Sn2GaY2 (Immm) / HISS / average DOS within approximately ±0.4 eV of the Fermi level: 0.394 states/eV per atom
NiNbGe (Pnma) / optB88-vdW / average DOS within approximately ±0.4 eV of the Fermi level: 0.625 states/eV per atom
AlB2-type NbB2 (P6/mmm) / TPSS / average DOS within approximately ±0.4 eV of the Fermi level: 0.345 states/eV per atom
HfSb2 (P4/nmm) / r²SCAN / average DOS within approximately ±0.4 eV of the Fermi level: 0.330 states/eV per atom
Sc2BiSb (P3m1), 2 + 2 superlattice / WC / average DOS within approximately ±0.4 eV of the Fermi level: 0.281 states/eV per atom
AlZr3B (Pm-3m) / OFR2 / average DOS within approximately ±0.4 eV of the Fermi level: 0.532 states/eV per atom
AlCoMn2Sc2 (C2/m) / r²SCAN / average DOS within approximately ±0.4 eV of the Fermi level: 0.940 states/eV per atom / spin polarization near the Fermi level: -23.61 % / maximum site-projected spin moment: 2.547 μB
TiCaSb2 (R-3m) / SCAN / average DOS within approximately ±0.4 eV of the Fermi level: 0.409 states/eV per atom
Al2Ga2N3P (R3m) / MGGAC / average DOS within approximately ±0.4 eV of the Fermi level: 0.063 states/eV per atom
BiY2O2 (I4/mmm) / mBEEF / average DOS within approximately ±0.4 eV of the Fermi level: 0.116 states/eV per atom
InSn (P-6m2), 1 + 1 superlattice / vdW-DF3-opt1 / average DOS within approximately ±0.4 eV of the Fermi level: 0.544 states/eV per atom
NiRu (P4/nmm) / WC / average DOS within approximately ±0.4 eV of the Fermi level: 1.363 states/eV per atom
Pd6SeS (C2/m), 2/2 SL / r2SCAN+SOC / average DOS within approximately ±0.4 eV of the Fermi level: 0.512 states/eV per atom
CuIrZr4 (P4/mmm) / r²SCAN / average DOS within approximately ±0.4 eV of the Fermi level: 0.703 states/eV per atom
Cu2As2SeS (Pmc21), 1/1 SL / AM05 / average DOS within approximately ±0.4 eV of the Fermi level: 0.101 states/eV per atom
In4AgNi (P4/nbm), 1/1 SL / vdW-DF3-opt1 / average DOS within approximately ±0.4 eV of the Fermi level: 0.462 states/eV per atom